{"compound": "amorphous SiO2 with 4.1 OH/nm²", "system": "band of the symmetric Si-Cl stretch of Cl bonded to Si (one mode per cell) at the reacting site before the step O-H* + O-SiCl3* → (O)2SiCl2* + HCl (earlier: SiCl4 binds at O-H and loses Cl as HCl), lateral cell size 1.5 nm²", "method": "r2SCAN+rVV10", "remark": "such values missed their lab check in r2SCAN+rVV10; one small patch, and a learned potential made the glass; less sure, as it couples to atoms that were held", "harmonic wavenumber [cm⁻¹]": 458, "harmonic frequency ω of the deuterated analog (D for H) [cm⁻¹]": 457}